## CoGe<sub>2</sub>La(001) surface in Cmcm, thickness t = 12.6 Å
PBEsol results
γ<sub>surf</sub>: 1.32 J m-2

## N<sub>5</sub>Zr<sub>6</sub>(110) surface in C2/m, thickness t = 9.3 Å
HSE06 results
remark: doubtful: it includes the strain energy of another functional's geometry
γ<sub>surf</sub>: 2.34 J m-2

## ordered Cd<sub>0.25</sub>Zn<sub>0.75</sub>S<sub>0.5</sub>Se<sub>0.5</sub>(010) surface in Cm, thickness t = 9.9 Å
LDA results
remark: doubtful: it includes the strain energy of another functional's geometry
γ<sub>surf</sub>: 0.61 J m-2

## gamma-MoNi<sub>3</sub>(001) surface, thickness t = 8.8 Å
r2SCAN results
γ<sub>surf</sub>: 2.92 J m-2

## CoNi<sub>3</sub>Pt(110) surface in I4mm, thickness t = 5.5 Å
HISS results
remark: doubtful: it includes the strain energy of another functional's geometry
γ<sub>surf</sub>: 1.04 J m-2

## O<sub>6</sub>PtSr<sub>2</sub>Ti(100) surface in I4/m, thickness t = 5.5 Å
SevenNet-0+D3(BJ) (machine-learned potential) results
γ<sub>surf</sub>: 1.20 J m-2

## CrMo<sub>8</sub>W<sub>2</sub>(001) surface in C2/m, thickness t = 13.4 Å
HSE06 results
remark: doubtful: it includes the strain energy of another functional's geometry
γ<sub>surf</sub>: 3.90 J m-2

## N<sub>4</sub>OSr<sub>8</sub>(001) surface in F-43m, thickness t = 16.2 Å
r2SCAN results
γ<sub>surf</sub>: 0.48 J m-2